DFT results

polar orthorhombic (Pca21) Hf0.5Zr0.5O2 with S on 3.12% of the anion sites, stress-free, one quasi-random Hf16Zr16O62S2 cell, uniform polarization reversal with the polar and spacer layers swapping roles | r²SCAN+rVV10 (remark: not checked against measurements) | switching barrier 89.9 meV per formula unit | energy of the reversed state relative to the start, with the dopants left in place 41.7 meV per formula unit | spontaneous polarization (half the charge switched along c) 55.2 μC/cm²
polar orthorhombic (Pca21) Hf0.5Zr0.5O2 with Ce on 6.25% of the cation sites, (111) film at +2% biaxial strain, one quasi-random Hf15Zr15Ce2O64 cell, uniform polarization reversal through the tetragonal structure | DFT-r2SCAN (remark: not checked against measurements; the tetragonal structure is distorted) | switching barrier 33.5 meV per formula unit | energy of the reversed state relative to the start, with the dopants left in place -4.5 meV per formula unit | spontaneous polarization (half the charge switched along c) 43.2 μC/cm²
Sc-doped polar orthorhombic ZrO2 (Pca2₁) with Sc on 6.25% of cation sites and charge-compensating vacancies on 1.56% of O sites, stress-free, one quasi-random Zr30Sc2O63 cell, uniform polarization reversal through the tetragonal structure | HSE06 on r²SCAN+rVV10 geometries (remark: not checked against measurements) | switching barrier 30.2 meV per formula unit
polar orthorhombic (Pca21) Hf0.5Zr0.5O2 with In on 3.12% of the cation sites and Ta on 3.12% of the cation sites, stress-free, one quasi-random Hf15Zr15InTaO64 cell, uniform polarization reversal through the tetragonal structure | DFT (LDA) (remark: not checked against measurements) | switching barrier 56.1 meV per formula unit | energy of the reversed state relative to the start, with the dopants left in place -0.2 meV per formula unit | spontaneous polarization (half the charge switched along c) 56.5 μC/cm²
polar orthorhombic (Pca21) ZrO2 with Ge on 6.25% of the cation sites, (001) film at 0% biaxial strain, one quasi-random Zr30Ge2O64 cell, uniform polarization reversal through the tetragonal structure | DFT (LDA) (remark: not checked against measurements) | switching barrier 22.7 meV per formula unit | energy of the reversed state relative to the start, with the dopants left in place 9.7 meV per formula unit | spontaneous polarization (half the charge switched along c) 47.8 μC/cm²
polar orthorhombic (Pca21) Hf0.5Zr0.5O2 with Al on 3.12% of the cation sites, Ga on 3.12% of the cation sites and compensating vacancies on 1.56% of the O sites, stress-free, one quasi-random Hf15Zr15AlGaO63 cell, uniform polarization reversal with oxygen crossing the cation planes, through Pbcm | HSE06 on r²SCAN+rVV10 geometries (remark: not checked against measurements) | switching barrier 167.0 meV per formula unit
wz-AlN with a cation-site Gd concentration of 8.33%, (0001) film at +2% biaxial strain, one quasi-random Al44Gd4N48 cell, uniform polarization reversal through the layered hexagonal structure | DFT (LDA) (remark: not checked against measurements) | switching barrier 252.8 meV per formula unit | energy of the reversed state relative to the start, with the dopants left in place 0.6 meV per formula unit
wz-GaN with a cation-site B concentration of 8.33%, (0001) film at -1% biaxial strain, one quasi-random Ga44B4N48 cell, lowest unconstrained path found for polarization reversal in 48 formula units | DFT-PBEsol (remark: not checked against measurements) | switching barrier 116.4 meV per formula unit
wurtzite-type AlN with magnesium substituted on 25% and silicon on 25% of the cation sites, stress-free, one quasi-random Al24Mg12Si12N48 cell, lowest unconstrained path found for polarization reversal in 48 formula units | HSE06 on r²SCAN+rVV10 geometries (remark: not checked against measurements) | switching barrier 92.0 meV per formula unit
polar orthorhombic (Pca21) Hf0.5Zr0.5O2 with Ga on 12.5% of the cation sites and Nb on 12.5% of the cation sites, stress-free, one quasi-random Hf12Zr12Ga4Nb4O64 cell, uniform polarization reversal with the polar and spacer layers swapping roles | r²SCAN+rVV10 (remark: not checked against measurements; another path to the same state is lower) | switching barrier 34.6 meV per formula unit
polar orthorhombic (Pca21) HfO2 with La on 3.12% of the cation sites and Nb on 3.12% of the cation sites, stress-free, one quasi-random Hf30LaNbO64 cell, uniform polarization reversal through the tetragonal structure | DFT-r2SCAN (remark: not checked against measurements) | switching barrier 72.4 meV per formula unit | energy of the reversed state relative to the start, with the dopants left in place -3.7 meV per formula unit | spontaneous polarization (half the charge switched along c) 51.0 μC/cm²
polar orthorhombic ZrO2 whose cation sites are 6.25% Y and 3.12% Si, with 1.56% of the O sites vacant to compensate, stress-free, one quasi-random Zr29Y2SiO63 cell, uniform polarization reversal through the tetragonal structure | DFT-r2SCAN (remark: not checked against measurements) | switching barrier 40.2 meV per formula unit | energy of the reversed state relative to the start, with the dopants left in place 38.6 meV per formula unit | spontaneous polarization (half the charge switched along c) 40.0 μC/cm²
polar orthorhombic (Pca21) Hf0.5Zr0.5O2, stress-free, one quasi-random Hf16Zr16O64 cell, uniform polarization reversal with oxygen crossing the cation planes, through Pbcm | DFT (LDA) (remark: not checked against measurements) | switching barrier 148.3 meV per formula unit | spontaneous polarization (half the charge switched along c) 66.7 μC/cm²
non-centrosymmetric orthorhombic HfO2 (Pca2_1) with a cation-site Y fraction of 12.5%, a compensating O-site vacancy fraction of 3.12% and the dopants filling neighbouring cation sheets one at a time perpendicular to the a direction, stress-free, Hf28Y4O62 cell, uniform polarization reversal with oxygen crossing the cation planes, through Pbcm | HSE06 on r²SCAN+rVV10 geometries (remark: not checked against measurements) | switching barrier 189.4 meV per formula unit
polar orthorhombic (Pca21) ZrO2 with Mn on 3.12% of the cation sites and compensating vacancies on 1.56% of the O sites, stress-free, one quasi-random Zr31MnO63 cell, lowest unconstrained path found for polarization reversal in 32 formula units | r²SCAN+rVV10 (remark: not checked against measurements) | switching barrier 29.8 meV per formula unit
HfO2:(Ta,N) in the polar Pca2₁ phase, 12.5% cation-site Ta and 6.25% anion-site N, stress-free, one quasi-random Hf28Ta4O60N4 cell, lowest unconstrained path found for polarization reversal in 32 formula units | DFT (LDA) (remark: not checked against measurements) | switching barrier 59.2 meV per formula unit